Simulation summary

ThBeGe (P63/mmc) by phonons alone in PBEsol, at 300 K, with spin-orbit coupling -> phonon-limited electrical resistivity at 300 K including spin-orbit coupling 12.73 μΩ·cm, electronic mean free path ℓ at T = 300 K with spin–orbit interaction 27.0 nm
Li2IrPd (P-6m2) by phonons alone in PBEsol, at 300 K, with spin-orbit coupling -> phonon-limited electrical resistivity at 300 K including spin-orbit coupling 8.09 μΩ·cm, electronic mean free path ℓ at T = 300 K with spin–orbit interaction 17.8 nm
cubic ReO3 (Pm-3m) by phonons alone in PBEsol, at 300 K, with spin-orbit coupling -> phonon-limited electrical resistivity at 300 K including spin-orbit coupling 5.78 μΩ·cm, electronic mean free path ℓ at T = 300 K with spin–orbit interaction 24.4 nm
Cs-Th-Au compound CsThAu$_{4}$ (P6/mmm) by phonons alone in PBEsol, at 300 K, with spin-orbit coupling -> phonon-limited electrical resistivity at 300 K including spin-orbit coupling 22.51 μΩ·cm, electronic mean free path ℓ at T = 300 K with spin–orbit interaction 7.7 nm